First-principles data

Formula, Space group, System, Method, Calculated band gap [eV]
Ru2CoNiAl4, I4/mmm, "(100) surface, 8.3 Å film", HSE06, 0.0
AgAu3Hg2O8, P-1, -, HSE06, 1.8
Fe2Pt, I41/amd, "(001) surface, 5.6 Å film", EV93, 0.0
TaPt2Ni, F222, -, HISS, 0.0